crystal  theory  remark  result
gas-phase reaction CH2CHCHCO → CH2CHCH + CO  PBE0-D3(BJ)  not checked against measurements; a species has a lower, rearranged form  reaction enthalpy at 298 K 293.6 kJ/mol; reaction entropy at 298 K and 1 bar 161 J/(mol K)
gas-phase reaction ZrEt4 + H2S → ZrEt3(SH) + C2H6  ωB97M-V//PBE0-D3(BJ)  not checked against measurements  reaction enthalpy at 298 K -156.2 kJ/mol; Gibbs energy of reaction at 298 K and 1 bar -153 kJ/mol; Gibbs energy of reaction at 500 K and 1 bar -152 kJ/mol; Gibbs energy of reaction at 700 K and 1 bar -152 kJ/mol
gas-phase oxidative addition CoCp(CO) + HCl → CoHCpCl(CO)  ωB97M-V//ωB97X-D3(BJ)  this method missed its lab check on transition metals' reaction enthalpies; a species has a lower, rearranged form  reaction enthalpy at 298 K -49.0 kJ/mol; Gibbs energy of reaction at 100 °C and 1 bar 10.8 kJ/mol; Gibbs energy of reaction at 200 °C and 1 bar 27.0 kJ/mol; Gibbs energy of reaction at 300 °C and 1 bar 43.1 kJ/mol; Gibbs energy of reaction at 400 °C and 1 bar 59.2 kJ/mol
gas-phase reaction WOBr2 → WBr2 + O  CCSD(T)//PBE0-D3(BJ)  not checked against measurements; a ground state's spin is unsure  reaction enthalpy at 298 K 740.1 kJ/mol
gas-phase reaction cyclo[C(CH2CH3)(SiI3)CHCHCHCH] → cyclo[CHCHCHCHCI(CH2CH3)] + SiI2  rev-vdW-DF2//PBE0-D3(BJ)  not checked against measurements  reaction enthalpy at 298 K 239.0 kJ/mol
the gas-phase reaction V(NtBu)Et3 → V(NtBu)HEt2 + C2H4  PBE0-D3(BJ)  not checked against measurements  reaction enthalpy at 298 K 136.5 kJ/mol; reaction entropy at 298 K and 1 bar 123 J/(mol K)
gas-phase reaction Br2 → 2 Br  r2SCAN-D4//PBE0-D3(BJ)  not checked against measurements  reaction enthalpy at 298 K 191.7 kJ/mol
the gas-phase protolysis WO2Cl2 + N2H4 → WO2(NH2NH)Cl + HCl  r2SCAN-D4//ωB97X-D3(BJ)  the same calculation in ωB97M-V missed its lab check on transition metals' reaction enthalpies  reaction enthalpy at 298 K 9.6 kJ/mol